DFT results

the gas-phase dissociation SiMe3(Me-amd)⁺ → SiMe3⁺ + Me-amd, Me-amd: N,N'-dimethylacetamidinato by ωB97M-V//ωB97X-D3(BJ) (remark: not checked against measurements) → dissociation energy (T = 0 K) 2.81 eV
unimolecular decomposition Ru(C2H4)(CO)3⁻ → CO + Ru(C2H4)(CO)2⁻ in vacuum by ωB97M-V//ωB97X-D3(BJ) (remark: not checked against measurements) → dissociation energy (T = 0 K) 1.49 eV
unimolecular decomposition Bi(OH)3⁻ → OH + Bi(OH)2⁻ in vacuum by ωB97M-V//ωB97X-D3(BJ) (remark: not checked against measurements) → dissociation energy (T = 0 K) 2.61 eV
cleavage of free CHF2CF2⁺ into CHF2CF and F with the charge retained on the F fragment, parent molecule: 1,1,2,2-tetrafluoroethyl radical by ωB97M-V//ωB97X-D3(BJ) (remark: not checked against measurements) → dissociation energy (T = 0 K) 13.36 eV
gas-phase dissociation In(OMe)2⁻ → In(OMe)⁻ + OCH3 by ωB97M-V//ωB97X-D3(BJ) (remark: not checked against measurements) → dissociation energy (T = 0 K) 3.54 eV
the gas-phase dissociation YF2⁻ → YF + F⁻ by ωB97M-V//ωB97X-D3(BJ) (remark: not checked against measurements) → dissociation energy (T = 0 K) 4.06 eV
gas-phase dissociation HfF4(OH2)⁻ (in loosely held pieces) → HfF3(OH2)⁻ (as loosely held pieces) + F by ωB97M-V//ωB97X-D3(BJ) (remark: not checked against measurements) → dissociation energy (T = 0 K) 6.20 eV
the gas-phase dissociation Zn(SMe)2⁺ → Zn(SMe)⁺ + SMe by ωB97M-V//ωB97X-D3(BJ) (remark: not checked against measurements) → dissociation energy (T = 0 K) 2.34 eV